| formula | system | theory | remark | maximum energy along the proposed reaction path, relative to the gas-phase reactant [eV] |
|---|---|---|---|---|
| elementary step O2* → 2O* on Ru(0001) in the presence of 5.9 CO* per nm² | slab cell with a surface area of 1.02 nm² | r2SCAN+rVV10//rev-vdW-DF2 | the same calculation in rev-vdW-DF2 missed its lab check on clean surfaces' barriers; any barrier to entering the layer is left out; no saddle, as the path falls straight to the products | -2.16 |
| elementary step MoOF4* → MoF4* + O* on F-covered Mo(110) with 10.7 preadsorbed F atoms per nm² | slab cell with a surface area of 1.12 nm² | r2SCAN+rVV10//rev-vdW-DF2 | the same calculation in rev-vdW-DF2 missed its lab check on clean surfaces' barriers; the layer has a lower arrangement that the search missed; the layer rearranges into a higher form than its reference, and a lower one may exist; the barrier may be far too high, as the top wasn't joined to the reactant; no saddle, as the path falls straight to the products | -2.72 |